Calculated properties

Au diffusion in bulk fcc Rh by PBEsol (remark: the same calculation in r2SCAN missed its lab check) => relative energy of substitutional Au, referenced to the most stable Au state there 0.00 eV, energy of the Au–vacancy pair on the Rh lattice sites above the Au ground-state configuration there 1.79 eV